Calculated properties

fluorinated monoclinic ZrO2(-111), with 18.0 F per nm², reaction Zr(OCH3)* + F* + Si(CH3)3(OCH3)(g) → Zr(OCH3)2* + SiF(CH3)3(g) at a top Zr atom (originally bonded to 6 F; already out on the surface, 6.4 Å from its lattice site), in a rebuilt form of the surface, 1.33 nm² cell / ωB97M-V//r2SCAN+rVV10 (remark: not checked against measurements; includes a rearrangement of the surface; the surface has many rebuilt forms, and lower ones may exist; the surface is metastable, as it has a lower form) / reaction energy of the ligand uptake step: -0.61 eV
β-ZrF₄(1̄11) surface, reaction Zr* + F* + SiH4(g) → ZrH* + SiH3F(g) at a top Zr atom (originally bonded to 6 F), 1.80 nm² cell / HSE06-D3(BJ)//r2SCAN+rVV10 (remark: not checked against measurements) / reaction energy of the ligand uptake step: 1.12 eV
α-AlF3(11-20), reaction Al(PMe3)* + PMe3(g) → Al(PMe3)2* at a top Al atom (originally bonded to 5 F), 1.39 nm² cell / rev-vdW-DF2//r2SCAN+rVV10 (remark: not checked against measurements; a state may be metastable) / reaction energy of the ligand uptake step: 0.13 eV
GaF₃(011̄2) at its fivefold site, reaction Ga(N2H4)* + N2H4(g) → Ga(N2H4)2* at a top Ga atom (originally bonded to 5 F), 2.01 nm² cell / r2SCAN+rVV10 (remark: not checked against measurements; a state may be metastable) / reaction energy of the ligand uptake step: -1.71 eV